First-principles data

r2SCAN+rVV10 gives a Pt(110)/m-Hf0.5Zr0.5O2(001) (P21/c)/Pt(110) capacitor under short-circuit boundary conditions (8 cation planes thick, ordered alloy, clamped to the polar phase's lattice, twofold axis a along the polar phase's long axis, fcc Pt strained to fit the film, abrupt single-domain model) (remark: not checked against measurements; the electrode is strained by up to 5.7%; an electrode reconstructed) a zero-field Pz of the mid-film structure (cubic fluorite reference) of 0.0 μC/cm2, an electric displacement field at the center of the film of 0.0 μC/cm2 and an out-of-plane strain at the film center relative to bulk with the same in-plane lattice parameters of 0.3 %.
optB86b-vdW on r2SCAN geometries gives the point defect Sb(i) in Pd2Si in #189 (remark: not checked against measurements; a lower, disordered structure isn't counted) an E_sol(Sb) vs. bulk Sb of 1.23 eV.
r²SCAN predicts that the Ge(La)-Si(La) complex in hexagonal La2O3 in #164 (in its lowest form at each charge) (remark: not checked against measurements) has a minimum principal component of the elastic dipole tensor for q = 0 (positive = expansive) of -20.4 eV, a P2 (q = 0), elastic dipole tensor eigenvalue with P1 ≤ P2 ≤ P3 (positive for expansion) of -15.0 eV and a largest eigenvalue of the defect force-dipole tensor at charge 0 (positive when the defect expands the lattice) of 1.3 eV.
HISS gives F_O in amorphous In-Ga-Zn-O (In:Ga:Zn = 1:1:4) (at an O site originally bonded to Ga at 1.85 Å, Ga at 1.85 Å, Zn at 1.92 Å) (remark: a learned potential made the glass; not checked against measurements; one site in one model) a Fermi level, counted upwards from the conduction band minimum, at which the ion takes two electrons and parts into a neutral O vacancy and a distant ion (charge +1) of 0.51 eV.
HSE06 ΔSCF on r2SCAN+rVV10 geometries predicts that a Cl atom (bonded to Mo; accepting an H bond from O; Cl-Mo 2.36 Å) of intact adsorbed MoO2Cl2 on amorphous Ta2O5 with 4.7 OH per nm² (coverage 0.79 per nm²) (remark: not checked against measurements; one small patch, and a learned potential made the glass; the surface is metastable, as it has a lower form) has a Cl 2p3/2 BE shift (reference: Cl attached to Mo in MoO2Cl2 vapor) of -3.16 eV.
RPBE on r2SCAN geometries predicts that substitutional P on the Ta site in amorphous Ir45Ta55 (mean over sites) (remark: not checked against measurements; a learned potential made the glass; only 1 site gave a value; sites were chosen for an easy hop of the host's atom) has a dopant–vacancy pair binding energy, adjacent Ta vacancy, positive if attractive of -0.52 eV.
r2SCAN-D4//ωB97X-D3(BJ) gives the gas-phase dissociative ionization e⁻ + NbCl5(thf) → NbCl4(thf)⁺ + Cl + 2 e⁻ (thf: tetrahydrofuran) (remark: not checked against measurements) a thermochemical threshold at 0 K of 10.00 eV.
PW6B95-D3(BJ)//ωB97X-D3(BJ) gives the vapor-phase protonolysis Rh(C5H4Et)(CO)2 + HCl → RhCl(CO)2 + C5H5Et (EtCpH: 1-ethylcyclopentadiene) (remark: the same calculation in ωB97M-V missed its lab check on transition metals' reaction enthalpies) an enthalpy change of the reaction at 298 K of 100.6 kJ/mol.
r2SCAN-D4//ωB97X-D3(BJ) predicts that the gas-phase oxidative addition NiCl2 + CH3CH2I → Ni(C2H5)Cl2I (remark: the same calculation in ωB97M-V missed its lab check on activation energies; the saddle lies below the product; backside and radical paths weren't searched) has an enthalpy of activation at 298 K (triplet pathway, from separated reactants) of 24.8 kJ/mol.
LAK on r2SCAN geometries predicts that an O atom (bonded to 2 Ga and 1 Zn at 1.89 to 1.93 Å) in a-InGaZnO (In:Ga:Zn = 1:1:2) (defect-free, quenched sample 8) (remark: such values missed their lab check; a learned potential made the glass) has an oxygen-17 quadrupolar coupling C_Q of 3.20 MHz.
rev-vdW-DF2 predicts that the reaction HCOOH* → CHOH* + O* on Mo(321) precovered with 3.6 N(CH3)2 per nm² (1.11 nm² cell) (remark: not checked against measurements; an adsorbed state may be short-lived) has a reaction energy E_rxn, non-interacting separate adsorbates of -0.96 eV.
r²SCAN predicts that a Ga atom (bonded to 3 O; to 4 O without the defect; 2.86 Å from the defect) at interstitial H (charge -1; as a hydroxyl; nearest metals Zn at 2.5 Å, Zn at 2.5 Å, Ga at 2.6 Å, Ga at 2.6 Å and Ga at 2.9 Å) in a-InGaZnO (In:Ga:Zn = 1:2:1) (remark: such values missed their lab check; a learned potential made the glass; metals trap two of the electrons, and in HSE06 such forms are almost never as stable as charge +1; includes a lasting rearrangement of the glass; the sign means little, as η is near 1) has a ⁷¹Ga NMR quadrupolar coupling parameter C_Q of -16.2 MHz and a quadrupolar asymmetry parameter ηQ of 0.90.